Computed values

We ran r2SCAN meta-GGA on WNbCN [Pmn2$_1$] (remark: doubtful: it includes the strain energy of another functional's geometry) and found that its E$_{form}$ is -0.7 eV/atom.